According to r2SCAN+rVV10, Ra2H2Po (I4/mmm) has an electron mass (in the ab plane) of 0.66 m_e and an electron mass (along c) of 0.18 m_e. At the r2SCAN meta-GGA level, intermetallic RuCuAl2 (P4/mmm) shows a volume of 13.1 Å³ per atom. According to r2SCAN+rVV10, C14H26N2O12Zn (P-1) has a distance to the next valence band of 0.25 eV. At the r2SCAN+U level, BaV10O17 (barium vanadium oxide) (C2/c) shows a mean Bader basin volume (Ba) of 22.8 Å³, a mean Bader basin volume (V) of 7.7 Å³ and a mean Bader basin volume (O) of 12.0 Å³. At the r2SCAN+U shifted to the HSE06 gap level, Tl2U3WO12 (thallium uranium tungsten oxide) (P-1) shows a refractive index at long wavelengths of 2.06, an electronic permittivity of 4.23, a refractive index at 589 nm of 2.12, a birefringence at long wavelengths of 0.039, a birefringence at 589 nm of 0.039 and a Abbe number of 21. At the r2SCAN + spin-orbit coupling level, C12H8Cl4N2 (C2/c) shows a valence spin splitting of 0.00 meV, a valence spin splitting coefficient α of 0.00 eV Å, a conduction spin splitting of 0.00 meV and a conduction spin splitting coefficient α of 0.00 eV Å. At the r2SCAN meta-GGA level, KDy(SeO4)2 (P-3) shows a hole mass (in the ab plane) of 12 m_e and a hole mass (along c) of 10 m_e. At the r2SCAN+U level, Ca2MnTa2O8 (C2/c) shows a shear modulus of 43.9 GPa, a Young's modulus of 117 GPa, a Poisson ratio of 0.33, a density of 6.33 g/cm³, a hydrostatic bulk modulus of 113 GPa and a universal anisotropy index of 0.97. At the r2SCAN+rVV10 level, C4H5CdN2O4P (P2_1/c) shows a formation energy of -0.73 eV per atom. According to r2SCAN meta-GGA, intermetallic Y4Ni2Ag5 (P2/m) has a colour CIELAB (L*) of 80, a colour CIELAB (a*) of -1, a colour CIELAB (b*) of 6 and a colour CIELAB (C*) of 6. At the r2SCAN+U level, NiIn(BO3)2 (P-1) shows an electron mass (at 8° from [1−10]) of 1.0 m_e, an electron mass (at 18° from c) of 3.0 m_e and an electron mass (at 26° from the normal to the ac plane) of 18 m_e. According to r2SCAN+rVV10 shifted to the HSE06 gap, C7H11N3O2S (P-1) has a refractive index at 589 nm (nearly perpendicular to the ac plane) of 1.56, a refractive index at 589 nm (at 38° from c) of 1.86 and a refractive index at 589 nm (at 21° from a) of 1.91.